Calculated properties

Formula	Space group	Case	Functional	Remark	Energy measured from that of the Cm ordering with an unlike-pair fraction of 46% [meV per atom]
triclinic InGaAl2Sb4	P1	ordered, space group P1, 58% unlike pairs	HSE06	doubtful: it includes the strain energy of another functional's geometry	-0.755
Hg$_{4}$S$_{2}$SeTe	P1	P1 site ordering, fraction of unlike pairs = 58%	PBEsol	-	-7.555